Compound  Space group  Theory  Inversion energy by r2SCAN (negative if inverted) [eV]
α-BaZn2As2  -  r2SCAN with spin-orbit coupling  1.12
Na2TlBi  Fm-3m  r2SCAN with spin-orbit coupling  -0.16